Simulation summary

Crystal; Space group; Functional; Lattice parameter along the a axis [angstrom]; c [angstrom]; Crystal density [g/cm^3]; Nearest-neighbor distance averaged over all atoms [angstrom]; Shortest bond length from B to its first coordination sphere [angstrom]; Longest B bond length in the first coordination shell [angstrom]
tetragonal AlB4N5; #82; r2SCAN meta-GGA; 5.945; 3.793; 3.475; 1.597; 1.567; 1.621